Simulation summary

Al(N(CH₃)₂)2* + CuI* → Al(N(CH₃)₂)2I* + Cu* on the Al-terminated θ-CuAl₂(001) surface / rev-vdW-DF2 (remark: this method puts whole depositions too far uphill; the surface itself rearranges) / reaction energy (each species adsorbed separately): -0.11 eV
CH₂C(O)CHC(CH₂)O* dissociation to CH₂CCHC(CH₂)O* + O* at the (111) surface of molybdenum / RPBE//rev-vdW-DF2 (remark: not checked against measurements) / reaction energy (each species adsorbed separately): -0.63 eV
reaction SiN(C(CH3)(NCH3))(CH3)* → Me-amd* + Si* on Ni-terminated δ-Ni2Si(100) (axes b < a < c), Me-amd: N,N'-dimethylacetamidinate / rev-vdW-DF2 (remark: not checked against measurements; the surface itself rearranges) / reaction energy (each species adsorbed separately): 0.19 eV
decomposition of adsorbed CCC to adsorbed C2 and adsorbed atomic carbon on Al/Ir-terminated IrAl(110) / optB88-vdW//rev-vdW-DF2 (remark: not checked against measurements) / reaction energy (each species adsorbed separately): -0.20 eV
bare anatase TiO2(101), etch step *TiCl + HCl(g) → *TiCl-Cl + H (on 1 O) (HCl splitting its H-Cl bond; once the site has reacted with 1 HCl), 1.16 nm² cell / ωB97M-V//r2SCAN+rVV10 (remark: not checked against measurements; other bonds change too; the product isn't quite the equation's) / reaction energy (from the separated reactants to the product): -1.07 eV
Si(100)-(2×1):H with one H on each dimer atom, etch step (*Si)SiH3 + *Si-H → *Si-*Si + SiH4(g), where the two that stay were already bonded before the step (SiH4 leaving, with a neighbour's H; once the site has reacted with 2 H2), 1.18 nm² cell / HSE06-D3(BJ)//r2SCAN+rVV10 with a CCSD(T) cluster correction (remark: not checked against measurements) / reaction energy (to the adsorbed products, before desorption): 1.75 eV
CH₃CH(CH₃)OH* → CH₃CH(CH₃)O* + H* on the Si-terminated C54-TiSi₂(111) surface / optB88-vdW//rev-vdW-DF2 (remark: not checked against measurements) / reaction energy (each species adsorbed separately): -0.87 eV
reaction Ir(C2H4)2(Cp)* + O* → Ir(cyclo[CCHCHCHCH])(C2H4)2* + OH* on Ir(211) / rev-vdW-DF2 (remark: this method puts whole depositions too far uphill) / reaction energy (each species adsorbed separately): -1.69 eV